{"formula": "HCOOH* dissociation into COOH* + H* on the Ir(211) surface at an acac coverage of 1.6 nm⁻²", "case": "1.82 nm² cell, acac: acetylacetonate", "xc": "RPBE//rev-vdW-DF2", "remark": "the layer has a lower arrangement that the search missed; counts from the reactant's rearranged layer; the top may be too high, as its layer is in a higher form than the reactant's; the search may have missed a lower arrangement of the layer; the clean surface's cell may differ in width; the clean surface's value is doubtful", "ΔΔE_TS (covered − clean, each vs. gas phase) [eV]": 0.28}
{"formula": "clean C54-TiSi2(001)", "case": "surface Ti atom (bonded to 8 Si, and to N and Zr of the adsorbate; 0.2 Å above the adsorbate-free surface's top heavy atom) beside reacted ZrCp(NMe2)3 (split into C9H17N2Zr (on Si and Ti) and C2H6N (on Ti)), surface coverage 0.64 nm⁻²", "xc": "PBEsol ΔSCF on r²SCAN+rVV10 geometries", "remark": "its lab check passed, but had no case like this; the thin slab distorts; the surface is metastable, as it has a lower form; other products may be lower", "Ti 2p3/2 binding energy shift relative to the substrate peak [eV]": 0.85}
{"formula": "ordered Hf0.5Zr0.5O2", "sg": "Pc", "case": "N_i defect, total magnetic moment 1 μB for q = +4 and 0 μB for q = +3, metastable configuration at q = +4", "xc": "HISS", "remark": "one charge is never the lowest (negative U); the host also self-traps holes; such values missed their lab check", "vertical photoionisation energy for hole release from charge state +4 [eV]": 2.11}
{"formula": "wurtzite AlN", "sg": "P63mc", "case": "C on N's site next to S on N's site, in its lowest form at each charge", "xc": "HSE06 hybrid DFT", "remark": "the pair may not be bound; not checked against measurements", "(+2/+1) charge transition level above the VBM at -1.5% hydrostatic volume change [eV]": 0.467, "(+2/+1) charge transition level above the VBM at +1.5% hydrostatic volume change [eV]": 0.404, "(+2/+1) charge transition level above the VBM at -2% biaxial strain in the (001) plane [eV]": 0.531, "(+2/+1) charge transition level above the VBM at +2% biaxial strain in the (001) plane [eV]": 0.346, "(+2/+1) charge transition level above the VBM at -1% strain under uniaxial stress along [100], most favorable defect orientation [eV]": 0.458, "(+2/+1) charge transition level above the VBM at +1% strain under uniaxial stress along [100], most favorable defect orientation [eV]": 0.423}
{"formula": "polar orthorhombic (Pca21) HfO2 with Y on 3.12% of the cation sites and H on 1.56% of the anion sites", "case": "zero pressure, one Hf31YO63H SQS", "xc": "HSE06 hybrid DFT", "remark": "not checked against measurements", "a [Å]": 5.249, "cell parameter b [Å]": 5.041, "unit-cell edge c [Å]": 5.071}
{"formula": "the reaction 3 HfCpCl3(g) + 21/4 N2H4(g) → Hf3N4(s) + 3 CpH(g) + 3/2 H2(g) + 9/4 N2(g) + 9 HCl(g) + 2 NH3(g)", "xc": "r²SCAN+rVV10//rev-vdW-DF2", "remark": "this method missed its lab check, putting depositions too far uphill", "electronic energy of reaction [eV]": 2.42, "reaction free energy at 200 °C with each gas at 1 bar [eV]": -5.01, "reaction free energy at 300 °C with each gas at 1 bar [eV]": -6.18, "reaction free energy at 400 °C with each gas at 1 bar [eV]": -7.37}
{"formula": "3C-SiC", "sg": "F-43m", "case": "Cr_C defect, q = +2, spin moment 2 μB, Cr relaxed off-site into an interstitial-vacancy-like configuration, defect density 1e20 cm⁻³, without phonon-carrier scattering", "xc": "PBEsol (partly with r²SCAN force constants) + T-matrix and Boltzmann transport", "remark": "the same calculation in r2SCAN missed its lab check on dopants that give free carriers; the defect's scattering is probably a little low; leaves out scattering by the defect's spin or reorientation; may not be converged in the phonon mesh; from a small supercell, whose images affect the defect strongly; the force constants are rough; sensitive to a small gap between the defect's levels", "κ_lat(200 K) [W/(m K)]": 161, "κ_lat(400 K) [W/(m K)]": 105, "κ_lat(600 K) [W/(m K)]": 80.9}
{"formula": "N out-diffusion at the Al/Ru-terminated RuAl(110) surface", "case": "adsorbate density 5.3 N nm⁻² (4/cell), subsurface-to-surface path of the weakest-bound atom between its lowest-energy sites, initial depth up to 2.15 Å, remaining adsorbates on the surface", "xc": "RPBE on rescaled rev-vdW-DF2 geometries", "remark": "not checked against measurements", "overall barrier height excluding zero-point energy [eV]": 0.28}
{"formula": "layered hexagonal AlN co-doped with 16.7 cat% Zn and 16.7 cat% Zr, held flat", "case": "+3% biaxial strain relative to the wurtzite phase's (0001) plane, one Al32Zn8Zr8N48 SQS cell", "xc": "r²SCAN+rVV10", "volume per cation site [Å^3]": 21.30, "axial ratio c/a": 1.348, "average biaxial film stress σ_f (compressive negative) [GPa]": -8.4}
{"formula": "bilayer of GaSe-type In2SSe (Se-In-In-S from the bottom) on GaSe-type In2SSe (S-In-In-Se from the bottom) midway between AbbA BaaB and AbbA CbbC stacking", "case": "stacking listed bottom to top, anions in uppercase", "xc": "optB86b-vdW", "remark": "not checked against measurements; sensitive to the choice of valence shells", "energy difference from the AbbA BaaB stacking [meV per unit cell]": 15.83, "perpendicular distance between facing atomic planes of neighbouring layers [Å]": 3.174}
{"formula": "lone Pt atom adsorbed on H-covered Ge(100)-2×1 (two H per dimer, one on each Ge atom)", "xc": "r²SCAN+rVV10", "remark": "this method missed its lab check on barriers; a lower site may have been missed; the adatom is metastable, as it's lower once it enters or rearranges the surface; it may sink or react before it hops; a lower route may have been missed; it has partly or wholly broken a bond of the surface", "activation energy for adatom hopping along the easiest direction [eV]": 0.622}
{"formula": "orthorhombic Hf0.5Zr0.5O2(100)/amorphous SiO2 stack", "case": "O atom (bonded to 1 Si at 1.62 Å, 1 Hf at 2.14 Å and 1 Zr at 2.22 Å; 2.6 Å from the defect's centre; at the interface) at an O vacancy with added N (charge -1; 0.3 Å into the orthorhombic Hf0.5Zr0.5O2 from the interface) in a stack", "xc": "r²SCAN ΔSCF on HSE06 geometries", "remark": "atoms' shifts narrowly missed their lab check; one small model of the interface; the alloy is an ordered stand-in", "defect-induced shift in the O 1s binding energy of the same atom [eV]": -0.33}